Computed values

## hexagonal lithium actinium osmium hydride (LiAcOsH$_6$) (P$\bar{6}$m2, no. 187)
r2SCAN results
heat of formation: -0.45 eV/atom

## MnGa2S4 (C2/c)
r2SCAN results
heat of formation: -0.91 eV/atom

## triclinic Sr-Mg compound Sr$_{13}$Mg$_2$ (P$\bar{1}$, no. 2)
r2SCAN results
heat of formation: 0.01 eV/atom

## tetragonal calcium nickel aluminum silicide (Ca$_2$Ni$_3$AlSi$_4$) (P$\bar{4}$m2, no. 115)
r2SCAN results
heat of formation: -0.60 eV/atom

## C6H12N2O8 (P21/c)
r²SCAN+rVV10 results
heat of formation: -0.77 eV/atom

## CaBiCoO5 (P21/c)
r²SCAN+U results
heat of formation: -1.61 eV/atom

## trigonal scandium indium vanadium chloride (ScInVCl$_6$) (P$\bar{3}$1c, no. 163)
r²SCAN+U+rVV10 results
heat of formation: -1.81 eV/atom

## monoclinic sodium samarium terbium telluride (Na$_3$Sm$_2$TbTe$_6$) (C2/m, no. 12)
r²SCAN+rVV10 results
heat of formation: -1.58 eV/atom